compound	case	theory	remark	result
the rock-salt ZrN(001) / bcc Mo(110) junction	listed from the bottom up, matched at 4:6 surface cells, strained by up to 1.5%, each crystal's close-packed rows turned from the last one's by 11°	RPBE	the same calculation in r2SCAN missed its lab check; an idealized interface	Wad (Mo on ZrN) 1.83 J/m²
bcc W(110) / 7 atomic planes of N-terminated rock-salt TiN(111) / hcp Ru(0001) junction	listed from the bottom up, matched at 10:9:12 surface cells, strained by up to 3.1%, each crystal's close-packed rows turned from the last one's by 0° then 29°	GGA-PBEsol	the same calculation in r2SCAN missed its lab check; an idealized interface	work of adhesion of the interface between the lower W and the TiN layer 5.16 J/m²; W_adh (TiN/upper Ru) 3.32 J/m²